Crystal & Case & Method & Remark & Result \\
\hline
O vacancy in a TiN(111)/orthorhombic Hf$_{0.5}$Zr$_{0.5}$O$_{2}$/TiN(111) stack with 5.6 extra O atoms per nm² & interface 1, 1.5 Å from the electrode's outermost plane, site bonded to 2 Hf and 3 Ti, 6.3×10¹³ /cm² & r²SCAN & one site in one model; the defect moves or rebonds away from this site & number of Bader electrons that the electrode gains from the defect 1.43; shortest distance across the vacancy, Ti-Ti 2.85 Å \\
bare β-Si$_{3}$N$_{4}$(0001) & reaction Hf(NEtMe)4 → Hf(NEtMe)3* + NEtMe* (dissociative adsorption), lateral cell area of 1.50 nm² & RPBE//r²SCAN+rVV10 & r2SCAN+rVV10 missed its lab check on barriers; other bonds change too & reverse barrier 0.89 eV \\
BHCl$_{2}$* → BHCl* + Cl* on Mo(321) & - & harmonic transition-state theory on optB88-vdW//rev-vdW-DF2 & the same calculation in rev-vdW-DF2 missed its lab check on barriers & log10 of the forward rate constant in s⁻¹ (200 °C) 12.5; log10 of the forward rate constant in s⁻¹ (300 °C) 12.6; log10 of the forward rate constant in s⁻¹ (400 °C) 12.6; log10 of the backward rate constant in s⁻¹ (300 °C, per site at unit coverages) 0.2; log10 of the reaction probability per collision from the gas (300 °C) 0.0 \\
gas-phase dissociative ionization e⁻ + HfCl3(OMe) → HfCl2(OMe)⁺ + Cl + 2 e⁻ & - & B2GP-PLYP-D3(BJ)//ωB97X-D3(BJ) & not checked against measurements & thermochemical threshold energy at 0 K 12.41 eV \\